Calculated properties

An isolated sheet of rhombohedral BiAsSeTe2 (space group R3m) (3 layers thick) was studied in optB86b-vdW (remark: doubtful), where its CBM depth below vacuum equals 4.8 eV.